crystal  space group  system  functional  remark  result  experiment
Mn6Fe7  R3m, no. 160  -  DFT (r2SCAN)  -  ρ_calc 7.21 g cm⁻³; decomposition energy ΔEd (compound minus competing phases) 70 meV/atom; energy of cohesion 3.93 eV atom⁻¹; total DOS at the Fermi energy 0.60 per eV per atom  -
Zn2GeTe4  I-4  -  hybrid DFT (HSE06)  -  calculated direct band gap 1.22 eV; calculated energy gap including spin-orbit interaction 0.86 eV; ρ_calc 5.56 g cm⁻³; decomposition energy ΔEd (compound minus competing phases) 23 meV/atom  -
CaIr2Ge2  I4/mmm  (001) surface  DFT (r2SCAN)  -  γ_surf 1.03 J m⁻²  -
Hf15VO32  P1, no. 1  -  DFT (r2SCAN)  -  E_f -3.69 eV atom⁻¹  -
FeCo5  P4/mmm  -  DFT (r2SCAN)  -  K0 205 GPa  -
Ca35ZrN12Te18  P1, no. 1  -  r2SCAN+rVV10  the magnetic order is undecided  maximum local moment m_max 0.36 Bohr magnetons; magnetization 0.00 T; ferromagnetic stabilization energy relative to the lowest competing magnetic order -1 meV per magnetic atom  -
Ag2HgGeSeS3  P1  (001) surface  r2SCAN+rVV10  may be polar  γ_surf 0.50 J m⁻²  -
TiRe  Pm-3m  (310) surface  DFT (r2SCAN)  -  work function φ 3.78 eV  -
CsNa6Au2  P4/mmm, no. 123  -  r2SCAN+rVV10  -  E_f -0.12 eV atom⁻¹  -
Co15SiB16  Cm  -  DFT (r2SCAN)  -  net magnetization 0.00 Bohr magnetons per atom  -
IrZnIn  P42/mmc, no. 131  -  DFT (r2SCAN)  -  E_f -0.29 eV atom⁻¹  -
SmTaB4  P6/mmm, no. 191  -  r2SCAN+rVV10  -  E_f -0.76 eV atom⁻¹  -
DyTiO3Cl  C2/m, no. 12  -  DFT (r2SCAN)  -  average volume per atom 14.8 A^3/atom  -
indium nitride  -  -  r2SCAN+rVV10  -  K0 144 GPa  bulk modulus = 140 GPa (wurtzite, 300 K, adiabatic, derived from measured elastic constants)
MgCd7Te8  F-43m, no. 216  -  hybrid DFT (HSE06)  -  calculated band-gap energy 1.76 eV  -
α-zinc orthovanadate  -  -  DFT (r2SCAN)  -  ρ_calc 4.91 g cm⁻³; decomposition energy ΔEd (compound minus competing phases) 0 meV/atom; energy of cohesion 4.96 eV atom⁻¹  density = 5 g/cm³